First-principles data

tetragonal SrC₂, conduction-band electrons by r²SCAN+SOC => thermopower S with 1e+18 carriers/cm³ at 600 K -567 uV/K, thermopower S with 1e+19 carriers/cm³ at 600 K -370 uV/K, thermopower S with 1e+20 carriers/cm³ at 600 K -183 uV/K, thermopower S with 1e+21 carriers/cm³ at 600 K -54 uV/K
ordered Mg₀.₅Zn₀.₅Se in No. 115 by r²SCAN+rVV10 (remark: without LO-TO splitting) => highest Γ-point phonon frequency 311 cm⁻¹
As1 La2 O2 P1 Pd2 in No. 99 by DFT-r2SCAN => mean vibrational wavenumber of the La sublattice 126 cm⁻¹, mean vibrational wavenumber of the Pd sublattice 112 cm⁻¹, mean vibrational wavenumber of the As sublattice 152 cm⁻¹, mean vibrational wavenumber of the P sublattice 245 cm⁻¹, mean vibrational wavenumber of the O sublattice 347 cm⁻¹
orthorhombic Li₂NiO₂, at 600 K by r²SCAN+U => phononic part of the thermal conductivity 15 W/m·K, monoisotopic lattice thermal conductivity 15 W/m·K, lattice thermal conductivity κ_L for 100 nm grains 11 W/m·K, lattice contribution to the thermal diffusivity 3.6 mm²/s, isochoric heat capacity Cv 4.09 MJ/(m³ K), anharmonic phonon linewidth as a percentage of phonon frequency (weighted by heat capacity) 3.2
chalcopyrite ZnGeAs₂ in No. 122 by DFT-r2SCAN => fixed-lattice dE_CBM/dT at 300 K -0.10 meV/K, zero-point renormalization of the conduction band minimum at fixed lattice parameters -12 meV, CB edge energy shift ΔE_c at 300 K excluding lattice expansion -35 meV
Zr2Ru3Sb2 in R3m, at 300 K by DFT-r2SCAN => frequency at 50% cumulative lattice thermal conductivity 89 cm⁻¹, frequency at 90% cumulative lattice thermal conductivity 170 cm⁻¹
monoclinic AlNbO₄ by DFT-r2SCAN => one-dimensional rms displacement of Al atoms at 298 K 0.062 Å, one-dimensional rms displacement of Nb atoms at 298 K 0.053 Å, one-dimensional rms displacement of O atoms at 298 K 0.076 Å
Ba1 Ge3 O9 Sn1 in No. 188, conduction-band electrons by r²SCAN+SOC => thermopower S with 1e+18 carriers/cm³ at 300 K -374 uV/K, thermopower S with 1e+19 carriers/cm³ at 300 K -187 uV/K, thermopower S with 1e+20 carriers/cm³ at 300 K -53 uV/K